{"formula": "MgNi", "sg": "P63/mmc", "case": "(10-10) surface, 4.3 Å film", "xc": "PBEsol", "electronic DOS in a window of about ±0.2 eV centered on the Fermi energy [states/eV per atom]": 0.781}
{"formula": "PtZrGe(11-20) surface", "sg": "P63mc, no. 186", "case": "4.3 Å thick layer", "xc": "HSE06", "electronic DOS in a window of about ±0.2 eV centered on the Fermi energy [states/eV per atom]": 0.266}